Calculated properties

the hcp Ru(0001) / 12.3 Cl atoms per nm² / hcp Ru(0001) junction, listed from the bottom up, close-packed rows parallel by DFT-r2SCAN (remark: an idealized interface) => mean Bader charge of the interlayer's Cl atoms -0.48 e, shortest Cl-Ru distance 2.40 Å
gas-phase ion-pair formation e⁻ + SnF4(NMe3) → SnF3(NMe3)⁺ + F⁻ + e⁻ by ωB97M-V//ωB97X-D3(BJ) (remark: not checked against measurements) => thermochemical threshold energy at 0 K 8.67 eV
gas-phase dissociation c-Si6H12⁻ → H11Si6 (SMILES [SiH]1[SiH2][SiH2][SiH2][SiH2][SiH2]1) + H⁻, parent molecule: cyclohexasilane by ωB97M-V//ωB97X-D3(BJ) (remark: not checked against measurements) => dissociation energy at 0 K 3.03 eV
amorphous SiO2 with 4.1 Si-CH3 groups/nm², reaction BuSH → SBu* + H* (by S-H scission, opening one of the surface's Si-O bonds; BuSH = butanethiol), 1.45 nm² surface unit cell by HSE06-D3(BJ)//r²SCAN+rVV10 (remark: r2SCAN+rVV10 missed its lab check on barriers; may include the release of crowding strain; one patch of a glass that a learned potential made; the slab may have a lower form) => activation barrier (from the adsorbed state) 1.24 eV, transition-state energy (relative to the separated reactants) 0.52 eV
wurtzite AlN, 180° domain wall, (21-30) wall plane, array of kinks spaced 2.5 cells apart on an IDB*, wall moves as the kinks move by DFT-PBEsol (remark: not checked against measurements) => wall energy 287.6 mJ/m², barrier for the whole wall to move one step 183.2 mJ/m², change in polarization across the wall 267.3 μC/cm²
[NbOF(OH)3(H2O)]⁻ in aqueous solution, distorted octahedral coordination, spin singlet by ωB97M-V/SMD//B3LYP-D4 with no outer waters => Wiberg bond order from Nb to F 0.54, Wiberg bond order from Nb to oxo 1.71, lowest Wiberg bond order from Nb to hydroxide 0.66, highest Wiberg bond order from Nb to hydroxide 0.76, Wiberg bond order from Nb to water 0.14
3C-silicon carbide, substitutional yttrium impurity at the carbon site by DD-RSH-CAM (remark: a charge may not be stable; this method missed its lab check) => transition level above valence band (+2/+1) 1.76 eV, transition level below conduction band (+2/+1) 0.68 eV, transition level above valence band (+1/0) 1.92 eV, transition level below conduction band (+1/0) 0.52 eV
wurtzite AlN(0001) capacitor with shorted IrAl(110) electrodes, single-domain film of 8 cation layers, abrupt interfaces, CsCl-type IrAl coherently strained to the film by RPBE on r²SCAN+rVV10 geometries (remark: the same calculation in r2SCAN+rVV10 missed its lab check; the electrode is strained by up to 5.8%; sensitive to the k-mesh; includes any change in the interface's bonding) => change in the electron barrier on polarization switching (pointing away from the electrode minus toward it) -0.03 eV
diamond cubic Si in Fd-3m, vacancy of Si next to interstitial F, charge -1, spin 1, about C3v symmetry, nucleus: Si with 4 Si at 2.36 to 2.37 Å, 3.91 Å from the atom with the most spin, mean of 6 alike by DD-PBE0 on HSE06 geometries (remark: the isotropic part lacks core polarization) => isotropic ²⁹Si hyperfine coupling a -11.5 MHz, axial ²⁹Si hyperfine coupling b (A∥ = a + 2b) -1.54 MHz
IrSi (iridium monosilicide) in Pnma, iridium self-interstitial by DFT-r2SCAN (remark: not checked against measurements; the perfect crystal would probably distort at 0 K; the crystal distorts easily, so it may depend on the cell) => migration volume (along b) -1.6 Å³, Vineyard attempt frequency (along b) 5.3 THz, magnitude of the saddle's imaginary frequency (along b) 1.4 THz
dissociative ionization of gaseous MnF4 into MnF3 + F⁺ + 2 e⁻ by electron impact by r²SCAN-D4//ωB97X-D3(BJ) (remark: not checked against measurements) => thermochemical threshold energy at 0 K 20.60 eV
formation of the SiH3⁺/SbH2⁻ ion pair in electron collisions with free SbH2(SiH3) molecules by PBE0-D3(BJ)//ωB97X-D3(BJ) (remark: not checked against measurements) => thermochemical threshold energy at 0 K 9.36 eV
gaseous HCl, name: hydrogen chloride by binary-encounter-Bethe (BEB) theory on Hartree-Fock orbitals with an ωB97M-V threshold (remark: not checked against measurements) => electron-impact ionization rate coefficient (Maxwellian electrons, kT = 2 eV) 4.9e-17 m³/s, electron-impact ionization rate coefficient (Maxwellian electrons, kT = 3 eV) 5.5e-16 m³/s, electron-impact ionization rate coefficient (Maxwellian electrons, kT = 5 eV) 4.4e-15 m³/s, electron-impact ionization rate coefficient (Maxwellian electrons, kT = 10 eV) 2.5e-14 m³/s
gas-phase reaction Mo(OiPr)6 → Mo(OH)(OiPr)5 + propene by r²SCAN-D4//PBE0-D3(BJ) (remark: not checked against measurements) => reaction enthalpy at 298 K 77.2 kJ/mol
gaseous Zn(allyl)Me, name: (allyl)(methyl)zinc by CCSD(T)//ωB97X-D3(BJ) (remark: not checked against measurements; the ion is at best metastable) => adiabatic electron affinity -0.28 eV, anion vertical detachment energy 0.39 eV
organosilicate glass (SiCOH) with one methyl group to each Si (modelled as Si22C22O33H66), one H2 molecule by transition-state theory on r²SCAN+rVV10 (remark: not checked against measurements; the glass is a bond-switching model; uncertain by an order of magnitude or more; a real film may be far more permeable) => log10 of the permeability in mol/(m s Pa) (dilute gas, 25 °C, median over 5 cells) -15.9, log10 of the permeability in mol/(m s Pa) (dilute gas, 200 °C, median over 5 cells) -14.6, log10 of the permeability in mol/(m s Pa) (dilute gas, 400 °C, median over 5 cells) -13.9